{"compound": "amorphous SiO2 with 4.1 OH per nm²", "system": "reaction O-H* + Ru(EtCp)2 → O-Ru(EtCp)* + EtCpH (Ru(EtCp)2 = bis(ethylcyclopentadienyl)ruthenium) at a full inhibitor layer of 1,2,4-triazole (bound by triazole + OH* → C2H2N3* + H2O; 3.4 per nm²), 1.45 nm² cell, gas at 10 Pa", "method": "transition-state theory on optB88-vdW//r2SCAN+rVV10", "remark": "not checked against measurements; from a constrained structure, not a true saddle; one patch of a glass that a learned potential made; the final products' energy is unknown; the slab has a lower form; with estimated vibrations", "log10(r_net / s⁻¹) per site at 150 °C, competing reactions neglected": -62.6, "log10(r_net / s⁻¹) per site at 250 °C, competing reactions neglected": -51.3, "log10(r_net / s⁻¹) per site at 350 °C, competing reactions neglected": -43.5}
{"compound": "amorphous SiO_x (x = 1.5) in a supercell of composition Si44O66", "system": "reaction Si-O + H2O → Si-OH + H-O of one molecule with one Si-O bond, for a single 1.65 Å bond selected for its low transition-state energy, attacked Si coordinated by 3 O and 1 Si, leaving O by 2 Si, Si–O–Si angle 121°", "method": "r2SCAN+rVV10", "remark": "this method missed its lab check on reaction energies; the glass is a bond-switching model", "product-state energy with the free molecule plus empty glass as the zero of energy (negative = more stable) [eV]": -0.22}
{"compound": "HfZrO4 (HZO)", "space_group": "Pc", "system": "point defect Ti_Hf, polar orthorhombic phase, Hf and Zr in alternate (001) planes, charge -1, spin 1/2, about C1 symmetry, nucleus: Ti with 7 O at 2.03 to 2.42 Å, part of the defect and with the most spin", "method": "PBEsol on HSE06 geometries", "remark": "transition-metal guests' couplings missed their lab check; the orbital term is left out, and may be large", "dipolar hyperfine constant T for ⁴⁷Ti (A∥ = a_iso + 2T) [MHz]": 15.5}
{"compound": "amorphous indium-zinc oxide (1:5 In:Zn)", "system": "interstitial H (charge 0; as H on metal; nearest metals Zn at 1.7 Å, Zn at 1.7 Å, Zn at 2.4 Å, Zn at 2.7 Å and Zn at 2.8 Å)", "method": "HSE06 on r2SCAN geometries", "remark": "not checked against measurements; a learned potential made the glass; this form is never the stable one in HSE06", "standard deviation of the complete electron paramagnetic resonance line shape from hyperfine coupling to indium, gallium and hydrogen nuclei [mT]": 12.4, "standard deviation of the complete electron paramagnetic resonance line shape from hyperfine coupling to all indium, gallium and hydrogen nuclei but the single largest contributor [mT]": 1.1, "spin participation ratio (as a fraction of a cell of about 150 atoms)": 0.055}
{"compound": "gas-phase reaction SiI3OCH(CH3)2 → CH3CHCH2 + SiI3OH", "method": "rev-vdW-DF2//PBE0-D3(BJ)", "remark": "the same calculation in ωB97M-V missed its lab check on main-group barriers", "single-step activation enthalpy at 298 K [kJ mol⁻¹]": 185.2}
{"compound": "GeH(OH)2-GeH3 + HO2⁻ reaction (aqueous Ge-Ge oxidation, cluster model of Ge)", "system": "multistep oxidation in 1 M etchant with 3 extra explicit solvent waters", "method": "B3LYP-D4/C-PCM", "remark": "this method missed its lab check; ωB97M-V's barriers for Ge and SiGe are far above those from measured etch rates", "free-energy increase ΔG at 25 °C between the two states identified by ωB97M-V as setting the barrier [kJ mol⁻¹]": 70.8}
{"compound": "hydrogenated a-SiCN containing 39 atom % H (Si36N22C28H54 supercell)", "system": "reaction Si-CH3 + H2S → Si-SH + CH4 of one molecule with one Si-CH3 bond, single site chosen for a low-energy transition state: bond length 1.87 Å, Si under attack with 1 N and 3 C neighbors, departing C with 3 H and 1 Si neighbors and angles to the bond of 111°, 111° and 112°", "method": "r2SCAN+rVV10", "remark": "the glass is a bond-switching model; the highest of 2 saddles; a higher saddle may lie on the way", "change in zero-point energy from the isolated gas molecule and empty glass to the transition state [eV]": 0.00}
{"compound": "electron-induced heterolytic cleavage GeOF2 → GeF2⁺ + O⁻ in the gas phase", "method": "CCSD(T)//ωB97X-D3(BJ)", "remark": "not checked against measurements", "thermochemical reaction threshold ΔE(0 K) [eV]": 13.23}
{"compound": "diamond cubic Si", "space_group": "Fd-3m", "system": "C on Si's site next to Sn on Si's site, charge 0, C3v symmetry", "method": "PBEsol at r2SCAN's lattice", "⟨d(C–Si)⟩ (defect C, 3 neighbors, 64-site cell, 1 k-point) [Å]": 1.980}
{"compound": "amorphous 1:3:2 indium-gallium-zinc oxide", "system": "Zn atom (bonded to 5 O; 3.37 Å from the defect) at an O vacancy (charge 0; the missing O was bonded to 1 In, 1 Ga and 2 Zn; nearest metals Ga at 1.4 Å, Zn at 1.4 Å, In at 2.5 Å, Zn at 2.7 Å and Zn at 3.4 Å)", "method": "LAK on r2SCAN geometries", "remark": "such values missed their lab check; a learned potential made the glass", "electric quadrupole interaction constant C_Q(⁶⁷Zn) [MHz]": 25.3}
{"compound": "Si2H6 adsorbed on Si-terminated NbSi2(10-12)", "method": "r2SCAN+rVV10//rev-vdW-DF2", "remark": "the same calculation in rev-vdW-DF2 missed its lab check on binding energies; some starts fell apart, so it may be short-lived", "free energy of adsorption with harmonic vibrational contributions at 200 °C and 10 Pa [eV]": 0.20, "free energy of adsorption with harmonic vibrational contributions at 300 °C and 10 Pa [eV]": 0.45, "free energy of adsorption with harmonic vibrational contributions at 400 °C and 10 Pa [eV]": 0.70}
{"compound": "cyclo[CCHCHCHCHCH]_ad → CHCHCHCHCCH_ad on the (111) surface of Mo", "method": "r2SCAN+rVV10//rev-vdW-DF2", "remark": "not checked against measurements", "surface reaction energy ΔE, each adsorbate in its own cell [eV]": -0.50}